N on C's site near the interface of nitrided SiO2 on the polar faces of 4H-SiC (d = 3.8 Å into 4H-SiC, interface 1, 4H-SiC (0001) (Si face)/nitrided SiO2) was studied in DFT (r2SCAN) (remark: one site in one model; shallow levels aren't counted), where its stable charge across the gap of 4H-SiC equals 1 e.